| crystal | space group | method | remark | top optical phonon [cm⁻¹] |
|---|---|---|---|---|
| intermetallic VGa | Cmcm, no. 63 | MACE-MPA-0 (machine-learned potential) | without LO-TO splitting | 231 |